DFT results

optB88-vdW//rev-vdW-DF2 run on the reaction Hf(HBr)(NH)Br* → Hf(NH)Br* + HBr* on Hf/N-terminated HfN(100) (remark: the same calculation in rev-vdW-DF2 missed its lab check; freeing the products takes more than this barrier; a reactant or product has no intact minimum; further bonds break past the saddle) finished: activation barrier from the adsorbed reactant = 0.15 eV